When NiTaO4 (I41md) is calculated with r²SCAN+U, the D_calc is 7.83 g/cm^3 and the E_hull (compound itself excluded from the hull) is 90 meV per atom. We ran r²SCAN on ScTa6Ge (#51) and found that its D_calc is 13.58 g/cm^3, its E_hull (compound itself excluded from the hull) is 38 meV per atom, its atomization energy per atom is 7.17 eV per atom and its DOS at the Fermi level is 0.98 per eV per atom. When SnV2O5 (#63) is calculated with r²SCAN+U, the D_calc is 5.10 g/cm^3 and the E_hull (compound itself excluded from the hull) is 40 meV per atom. When Au5SbS4 (#57) is calculated with r²SCAN+rVV10, the D_calc is 8.62 g/cm^3, the E_hull (compound itself excluded from the hull) is 45 meV per atom and the atomization energy per atom is 3.50 eV per atom. We ran r²SCAN+U+rVV10 on hexagonal FeInO3 (P63/mmc) and found that its D_calc is 6.19 g/cm^3 and its E_hull (compound itself excluded from the hull) is 14 meV per atom. When Cu2O(O2) (#13) is calculated with r²SCAN+U, the D_calc is 5.76 g/cm^3 and the E_hull (compound itself excluded from the hull) is 128 meV per atom. We ran r²SCAN+rVV10 on GeSi2Se6 (#43) and found that its D_calc is 4.27 g/cm^3, its E_hull (compound itself excluded from the hull) is 1 meV per atom and its atomization energy per atom is 3.76 eV per atom. When InGa5N4 (#156) is calculated with r²SCAN, the D_calc is 6.39 g/cm^3 and the E_hull (compound itself excluded from the hull) is 25 meV per atom. We ran r²SCAN on TaMoCo4ZnGa (#123) and found that its D_calc is 10.65 g/cm^3, its atomization energy per atom is 4.77 eV per atom and its DOS at the Fermi level is 0.198 per eV per atom. When La3FeAl2O9 (#165) is calculated with r²SCAN+U, the D_calc is 6.54 g/cm^3 and the E_hull (compound itself excluded from the hull) is 18 meV per atom. We ran GGA-PBEsol on La2FeGa6 (#225) and found that its D_calc is 7.26 g/cm^3, its E_hull (compound itself excluded from the hull) is 14 meV per atom and its DOS at the Fermi level is 0.45 per eV per atom. When Y3GeTaCl5 (#11) is calculated with r²SCAN+rVV10, the D_calc is 5.02 g/cm^3, the E_hull (compound itself excluded from the hull) is 85 meV per atom, the atomization energy per atom is 5.18 eV per atom and the DOS at the Fermi level is 0.27 per eV per atom.